Within GGA-PBEsol, KTi2CP in P4mm (-2.25% biaxial strain in the (110) plane, other dimensions held) is found to have an average nearest-neighbor distance ⟨d$_{NN}$⟩ of 2.280 Å, a minimum first-shell coordination distance d$_{min}$ of C of 2.062 Å and a largest C–ligand distance in the first coordination shell of 2.062 Å.